{"compound": "CrAs(0001) surface", "space_group": "P63/mmc", "system": "a half layer of As termination above Cr", "method": "r²SCAN", "displacement of surface arsenic atoms away from the middle of the slab [Å]": -0.14}
{"compound": "Sc3Pt2Au(100) surface", "space_group": "P4/mmm", "system": "a half layer of Pt2Au termination above 3 Sc", "method": "r²SCAN", "displacement of surface platinum atoms away from the middle of the slab [Å]": -0.26, "displacement of surface gold atoms away from the middle of the slab [Å]": -0.16}
{"compound": "CePt", "space_group": "Cmcm", "system": "(001) surface, ending in CePt over CePt", "method": "r²SCAN", "displacement of surface cerium atoms away from the middle of the slab [Å]": -0.06, "displacement of surface platinum atoms away from the middle of the slab [Å]": -0.18}
{"compound": "Cu2BeSiSe4(102) surface", "space_group": "I-42m", "system": "Cu2BeSiSe4 termination above Cu2BeSiSe4", "method": "r²SCAN", "displacement of surface copper atoms away from the middle of the slab [Å]": -0.52, "displacement of surface beryllium atoms away from the middle of the slab [Å]": -0.52, "displacement of surface silicon atoms away from the middle of the slab [Å]": -0.85}
{"compound": "zavaritskite (BiOF)", "system": "(101)-oriented surface, F termination above O", "method": "r²SCAN", "displacement of surface fluorine atoms away from the middle of the slab [Å]": -0.45}
{"compound": "GeP2", "space_group": "Pbam", "system": "(010) surface, ending in P over P and P", "method": "r²SCAN+rVV10", "displacement of surface phosphorus atoms away from the middle of the slab [Å]": -0.06}
{"compound": "Ag2TeO3(011) surface", "space_group": "P21/c", "system": "O termination above Te", "method": "r²SCAN", "displacement of surface oxygen atoms away from the middle of the slab [Å]": -2.05}
{"compound": "BaCaFeF7(010) surface", "space_group": "P2/c", "system": "a half layer of F termination above 2 F", "method": "r²SCAN+U", "displacement of surface fluorine atoms away from the middle of the slab [Å]": -0.10}